With HSE06 on r²SCAN geometries, we obtain for a Zn atom (neighbours O at 1.94, 1.96 and 1.97 Å; nearest metal Ga at 2.81 Å; 2.0 Å from the defect) at an O vacancy (charge +1; the missing O was bonded to 1 In, 1 Ga and 1 Zn; nearest metals Ga at 1.5 Å, Zn at 2.0 Å, In at 2.4 Å, Zn at 3.0 Å and In at 3.6 Å) in InGaZnO4 (amorphous, low density, 5.24 g/cm³) (remark: not checked against measurements; a learned potential made the glass; the isotropic part lacks core polarization; this form is never the stable one in HSE06) an a_iso(⁶⁷Zn) of 130 MHz, a principal ⁶⁷Zn hyperfine coupling constant of smallest magnitude of 118 MHz, a principal ⁶⁷Zn HFCC (middle in magnitude) of 126 MHz and a largest-magnitude principal value of the ⁶⁷Zn hyperfine tensor of 145 MHz.

Calculations on a Zn atom (neighbours O at 1.84, 1.85 and 1.93 Å; nearest metal Zn at 2.78 Å; 4.46 Å from the defect) at an O vacancy (charge +1; the missing O was bonded to 5 Zn; nearest metals Zn at 2.2 Å, Zn at 2.2 Å, Zn at 2.3 Å, Zn at 2.4 Å and Zn at 2.7 Å) in Ga-Zn-O in the amorphous phase (Ga:Zn at. ratio 1:5) with LAK on r²SCAN geometries (remark: not checked against measurements; a learned potential made the glass; it may ionize in a larger cell; the isotropic part lacks core polarization; this form is never the stable one in HSE06) yield an a_iso(⁶⁷Zn) of 12.5 MHz, a principal ⁶⁷Zn hyperfine coupling constant of smallest magnitude of 11.3 MHz, a principal ⁶⁷Zn HFCC (middle in magnitude) of 12.4 MHz and a largest-magnitude principal value of the ⁶⁷Zn hyperfine tensor of 13.7 MHz.

Calculations on a Zn atom (neighbours O at 1.91, 1.94, 1.96 and 2.00 Å; H at 1.98 Å; nearest metal Zn at 2.91 Å; 1.98 Å from the defect) at interstitial H (charge 0; as H on metal; nearest metals Zn at 1.8 Å, Zn at 1.8 Å, Zn at 2.0 Å, Zn at 2.6 Å and Ga at 2.8 Å) in Ga-Zn-O in the amorphous phase (Ga:Zn at. ratio 1:2) with LAK on r²SCAN geometries (remark: a learned potential made the glass; the structure isn't a minimum in HSE06; the isotropic part lacks core polarization; this form is never the stable one in HSE06) yield an a_iso(⁶⁷Zn) of -27.2 MHz, a principal ⁶⁷Zn hyperfine coupling constant of smallest magnitude of -14.8 MHz, a principal ⁶⁷Zn HFCC (middle in magnitude) of -32.0 MHz and a largest-magnitude principal value of the ⁶⁷Zn hyperfine tensor of -34.8 MHz.

Calculations on a Zn atom (neighbours O at 1.96, 1.98, 2.03 and 2.03 Å; nearest metal Zn at 3.08 Å; 2.02 Å from the defect) at an O vacancy (charge +1; the missing O was bonded to 2 Ga and 1 Zn; nearest metals Ga at 1.5 Å, Ga at 1.8 Å, Zn at 2.0 Å, In at 3.2 Å and Zn at 3.2 Å) in amorphous In-Ga-Zn oxide (In:Ga:Zn = 1:1:2) with HSE06 on r²SCAN geometries (remark: not checked against measurements; a learned potential made the glass; the structure isn't a minimum in HSE06; the isotropic part lacks core polarization; this form is never the stable one in HSE06) yield an a_iso(⁶⁷Zn) of -12.7 MHz, a principal ⁶⁷Zn hyperfine coupling constant of smallest magnitude of -9.8 MHz, a principal ⁶⁷Zn HFCC (middle in magnitude) of -13.7 MHz and a largest-magnitude principal value of the ⁶⁷Zn hyperfine tensor of -14.7 MHz.

Calculations on a Zn atom (neighbours O at 1.94, 1.96 and 1.98 Å; nearest metal Zn at 2.93 Å; 1.8 Å from the defect) with the most spin in its sphere at an O vacancy (charge +1; the missing O was bonded to 1 In and 3 Zn; nearest metals Zn at 1.8 Å, Zn at 2.0 Å, Zn at 2.4 Å, In at 2.6 Å and Zn at 3.1 Å) in In-Zn-O in the amorphous phase (In:Zn at. ratio 1:3) with r2SCAN meta-GGA (remark: not checked against measurements; a learned potential made the glass; it may ionize in a larger cell; the isotropic part lacks core polarization; this form is never the stable one in HSE06) yield an a_iso(⁶⁷Zn) of 190 MHz, a principal ⁶⁷Zn hyperfine coupling constant of smallest magnitude of 183 MHz, a principal ⁶⁷Zn HFCC (middle in magnitude) of 185 MHz and a largest-magnitude principal value of the ⁶⁷Zn hyperfine tensor of 204 MHz.